According to r2SCAN with HSE06 band edges, Nb on SiGe(110) has an electron barrier of 0.596 eV and a hole barrier of 0.439 eV.

At the r²SCAN level, Fe13Ge3 in Pm-3m shows a volume of 12.0 Å³ per atom.